| Compound | Symmetry | Functional | Result |
|---|---|---|---|
| Cu$_2$CdO$_4$ (copper cadmium oxide) | I4$_1$/a, no. 88 | DFT (r2SCAN) | computed Kane energy at the minimum direct band gap 0.00 eV |
| Ba$_4$Ti$_3$O$_{10}$ (barium titanium oxide) | Fmm2, no. 42 | DFT (r2SCAN) | κ$_{ph}$,a (300 K, r2SCAN BTE) 4.22 W/(m K); lattice thermal cond. κ$_{latt}$ ∥ b (T = 300 K, r2SCAN, Boltzmann eq.) 2.39 W/(m K); phonon thermal conductivity along the c axis at 300 K from r2SCAN Boltzmann transport calculations 3.76 W/(m K); r2SCAN BTE mean free path Λ$_{50}$ at 50% thermal conductivity accumulation at 300 K 25.9 nm; κ$_L$ (avg., isotopically pure, 300 K, r2SCAN-BTE) 3.46 W/(m K); Γ$_{4ph}$/Γ$_{total}$ of heat-carrying phonons at 300 K (r2SCAN, BTE) 7.0 % |